## nitrogen interstitial impurity at the Σ75 asymmetric boundary in bcc molybdenum ((3 -4 0)/(2 -11 10), 52.2° misorientation), number 47 of 147 candidate sites, most stable first, ranked by a machine-learned force field, solute areal density 0.67 nm⁻²
r²SCAN + Landauer transport results
remark: this method missed its lab check on pure metals' clean boundaries
specific resistance added to the clean boundary's: 0.059 fΩ m²
specific resistance: 1.00 fΩ m²
mean electron reflection probability (incident from the (3 -4 0) grain): 54.5 %
mean electron reflection probability (incident from the (2 -11 10) grain): 53.8 %
Landauer conductance per area: 0.5399 ×10¹⁵ S/m²

## Ag at the Σ5(001) twist GB in fcc Cu, sitting substitutionally on Cu positions, solute excess counted as 1.56 solute atoms per nm²
LAK + Landauer transport results
remark: the same calculation in r2SCAN missed its lab check on pure metals' clean boundaries; may not be converged
specific resistance added to the clean boundary's: 0.002 fΩ m²
specific resistance: 0.159 fΩ m²
mean electron reflection probability: 14.9 %
Landauer conductance per area: 0.9393 ×10¹⁵ S/m²